Computed values

When (2,4-dimethylpentadienyl)(ethylcyclopentadienyl)ruthenium adsorbed on α-cristobalite SiO2(101) with 2.4 OSiMe3 and 2.4 OH per nm² (molecular adsorption, coverage 0.61 nm⁻²) is calculated with ωB97M-V//r²SCAN+rVV10 (remark: not checked against measurements; distant slab atoms move, so it may depend on the cell's size; one of several forms of this termination), the adsorption energy (negative if bound) is -0.69 eV.